First-principles data

| formula | symmetry | case | method | remark | result |
|---|---|---|---|---|---|
| Au2(SeO3)2(SeO4) | Cmc21 | - | r²SCAN and r²SCAN+rVV10 | - | static k value 6.9 |
| La2WN4 | Fddd | electrons | r²SCAN + SOC | - | S (900 K, doping 1e+18 cm⁻³) -548 uV/K; S (900 K, doping 1e+19 cm⁻³) -352 uV/K; S (900 K, doping 1e+20 cm⁻³) -169 uV/K |
| monoclinic PdSiSe₃ | C2/m, No. 12 | at T = 600 K | r²SCAN+rVV10 | - | wavenumber below which vibrational modes carry 50% of the heat current 57 1/cm; wavenumber below which vibrational modes carry 90% of the heat current 127 1/cm |
| triclinic Cs₂Al₂O(AsO₄)₂ | P1̄, No. 2 | - | DFT (r2SCAN) | - | average phonon frequency of the Cs atoms 56 1/cm; average phonon frequency of the Al atoms 481 1/cm; average phonon frequency of the As atoms 329 1/cm; average phonon frequency of the O atoms 463 1/cm |
| rhombohedral Li₈IrO₆ | R3̄, No. 148 | - | PBEsol+U | without LO-TO splitting | top zone-centre optical mode 659 1/cm |
| Sc5Bi4Se | I4/mmm | - | r²SCAN+rVV10 | - | ΔHf -1.02 eV atom⁻¹ |
| cubic LaNiSb | F4̄3m, No. 216 | - | DFT (r2SCAN) | without LO-TO splitting | top zone-centre optical mode 161 1/cm |
| monoclinic gallium oxide | - | - | DFT (r2SCAN) | - | average on-site force constant of Ga 325 N/m; average on-site force constant of O 261 N/m |
| NdTaO4 | C2/c | at 600 K | DFT (r2SCAN) | - | lattice thermal conductivity κL in the a direction 2.6 W/(m·K); lattice thermal conductivity κl in the b direction 2.0 W/(m·K); lattice thermal conductivity along the c axis 2.8 W/(m·K) |
| orthorhombic BaErCuS₃ | Cmcm, No. 63 | at T = 300 K | DFT (r2SCAN) | - | wavenumber below which vibrational modes carry 50% of the heat current 58 1/cm; wavenumber below which vibrational modes carry 90% of the heat current 108 1/cm |
| monoclinic PtSeS | P2₁/m, No. 11 | - | r²SCAN+rVV10 | - | u_rms(Pt) along a at 298 K 0.104 Å; root-mean-square displacement of platinum atoms along b at 298 K 0.059 Å; √⟨u_c²⟩ of Pt at 298 K 0.062 Å; u_rms(Se) along a at 298 K 0.103 Å; root-mean-square displacement of selenium atoms along b at 298 K 0.072 Å; √⟨u_c²⟩ of Se at 298 K 0.077 Å |
| ZnIn2SeS3 | P1 | - | r²SCAN+rVV10 and r²SCAN | - | strongest infrared line wavenumber 286 1/cm; IIR of the strongest band 507 km/mol; sum of IR intensities 1904 km/mol; highest polar longitudinal optical phonon frequency 347 1/cm |